Calculated properties

| Compound | Space group | System | Functional | m$_e$* [m₀] |
|---|---|---|---|---|
| C$_6$H$_9$N$_3$S$_2$ | P2$_1$, monoclinic | -2.4% biaxial strain in the (001) plane | r²SCAN+D3(BJ)-ATM | 2.79 |
| S8O | Pca21 | - | rev-vdW-DF2 | 2.09 |